We ran PBEsol on wurtzite ZnS (initial structure: wurtzite) and found that its E − E(R3m, form 1) is -1.25 meV atom⁻¹.